Computed values

With PBEsol, we obtain for half-Heusler HfCoBi [#216] an incompressibility of 138 GPa.

Calculations on CaSrSb [#139] with PET-OMAD-S (machine-learned potential) (remark: without LO-TO splitting) yield a top zone-centre optical mode of 185 cm^-1.

With r2SCAN, we obtain for NbW7 [#123] a ρ of 17.78 g cm⁻³, an avg. NN distance r_NN of 2.752 Å, a cell length a of 4.496 Å, a c of 6.376 Å and a mean Nb-site bond distance (CN = 8) of 2.763 Å.

With HISS, we obtain for SrAgZn2Ga [#44] a computed band gap of 0.00 eV.

Calculations on Al5N2P2Sb [R3m] with r2SCAN (remark: without LO-TO splitting) yield a top zone-centre optical mode of 721 cm^-1.

With PBEsol, we obtain for V3Mo5 [#123] (under 8 GPa pressure) (remark: doubtful: the average over energy may be far from the value at the Fermi level itself, and can even change the other way) a DOS near E_F (about ±0.2 eV) of 0.545 states/eV per atom.

Calculations on Ir2Ag [I4/mmm] with PBEsol yield a basal-plane ρλ of 8.310 10⁻¹⁶ Ω m² and a ρλ product along [001] of 12.42 10⁻¹⁶ Ω m².

Calculations on Bi2S2Se [Immm] with r2SCAN yield a V/N of 30.2 Å³/atom.

With r2SCAN+rVV10, we obtain for BaPdZnIn [#160] (fixed BaAuZnIn cell) a computed band gap of 0.00 eV.

With PBEsol, we obtain for B3AlAsSb3 [#160] (fixed B3AlPSb3 cell) a DOS near E_F (about ±0.2 eV) of 0.229 states/eV per atom.

With MS1, we obtain for PdNiSb [#216] a V/N of 16.8 Å³/atom.

Calculations on Li2GeF6 [P-31m] (on the lattice of Li2SnF6) with r2SCAN (remark: without LO-TO splitting) yield a top zone-centre optical mode of 586 cm^-1.

Calculations on Cd3Hg2Te5 [I-4m2] with DD-RSH-CAM yield a computed direct gap E_g,dir of 0.917 eV.

With TASK, we obtain for HgIn4P4S [#160] an electron band mass of 0.11 m₀.

With r2SCAN, we obtain for ZrPtIn [F-43m] an incompressibility of 132 GPa.

With r2SCAN+D4, we obtain for CsKRb2Li4Te4 [#107] an electron band mass of 0.27 m₀.